Calculated properties

With HSE06 on r²SCAN geometries, we obtain for a Zn atom (bonded to 4 O; 3.63 Å from the defect) at an O vacancy holding one H (charge -1; as H on metal; the missing O was bonded to 2 In, 1 Ga and 1 Zn; nearest metals Zn at 2.1 Å, Ga at 2.2 Å, In at 2.6 Å, Ga at 3.2 Å and In at 3.2 Å) in low-density a-InGaZnO4 (ρ = 4.75 g/cm³) (remark: such values missed their lab check; a learned potential made the glass; it may ionize in a larger cell; metals trap two of the electrons, and in HSE06 such forms are almost never as stable as charge +1; includes a lasting rearrangement of the glass) a ⁶⁷Zn NMR quadrupolar coupling parameter C_Q of 40.3 MHz.